Simulation summary

1. Ti6PtSn2 (space group P-62m), Cd substituting for Sn, 1 in 6: hybrid DFT (HSE06) (remark: doubtful) energy of substitution 1.52 eV
2. stannite Cu2ZnGeS4 (space group I-42m), Sn substituting for Zn, 1 in 4: hybrid DFT (HSE06) calculated largest Eg near the Fermi energy 1.115 eV, calculated E_gap (HOMO-LUMO) 1.115 eV; vs experiment: undoped Cu2ZnGeS4 (stannite, I-42m): band gap = 2.25 eV (300 K, direct)